DFT results

CdAuSb [P4/nmm, tetragonal] (pressure: 4 GPa) was studied in LDA, where its volume change equals -4.676 %.
Within PBE+D3(BJ), FeB3N4 [P-6m2] (at 1.5 GPa) is found to have a volume change of -4.127 %.
Within rev-vdW-DF2, Sn3Pb3C4Ge2 [P3m1] (at 3 GPa) is found to have a volume change of -4.005 %.
Within rev-vdW-DF2, Ge2BiSbTe5 [R3m] (at 3 GPa) is found to have a volume change of -7.032 %.
Within PBE+D3(BJ), α-V2O5 [Pmmn] (at 1 GPa) is found to have a volume change of -2.191 %.
SnGeSb4Te8 [R-3m] (at 4.5 GPa) was studied in rev-vdW-DF2, where its volume change equals -8.645 %.
Lu2InGaSe6 [P-6m2, hexagonal] (pressure: 6 GPa) was studied in PBEsol, where its volume change equals -7.681 %.
SrCeCuO4 [I4mm, tetragonal] (pressure: 15 GPa) was studied in PBE, where its volume change equals -9.667 %.
W2SeTe3 [P-3m1] (at 2 GPa) was studied in PBE+D3(BJ), where its volume change equals -3.492 %.
Within PBE+D3(BJ), PbSi4C7 [P-6] (at 3 GPa) is found to have a volume change of -5.787 %.
Within PBEsol, Cu3PAs [P-6m2, hexagonal] (pressure: 2 GPa) is found to have a volume change of -1.925 %.
Within PBE, Zn2SnGeO6 [R3, rhombohedral] (pressure: 12 GPa) is found to have a volume change of -6.624 %.